Simulation summary

With DFT (r2SCAN), we obtain for an O atom (bonded to 2 In and 1 Ga; to 3 In and 1 Ga without the defect; 2.14 Å from the defect) at an O vacancy (charge +2; the missing O was bonded to 2 In and 1 Ga; nearest metals Ga at 2.1 Å, In at 2.3 Å, In at 2.4 Å, In at 3.4 Å and In at 3.6 Å) in indium gallium oxide (amorphous, 2 In per 1 Ga) (remark: not checked against measurements; a learned potential made the glass; without the cell's charged background, about 0.2 eV higher per unit of positive charge; with the core hole its sign may differ) an initial-state O 1s binding-energy shift (relative to its element's mean in the defect-free film) of 0.51 eV and an initial-state O 1s binding-energy shift (relative to the same atom without the defect) of 0.51 eV.